DFT results

At the r2SCAN+D3(BJ) level, MgAgAs in P4/nmm shows a heat of formation of -0.36 eV atom⁻¹.
At the SCAN level, Ti6GeSb in Amm2 (1 + 1 superlattice) (remark: doubtful: it includes the strain energy of another functional's geometry) shows a heat of formation of -0.43 eV atom⁻¹.